First-principles data

| Compound | Space group | Theory | Computed min. direct gap [eV] | Computed band gap with SOC [eV] |
|---|---|---|---|---|
| ordered Na0.25Li0.75ZnF3 | Im-3 | HSE06 | 6.66 | 6.59 |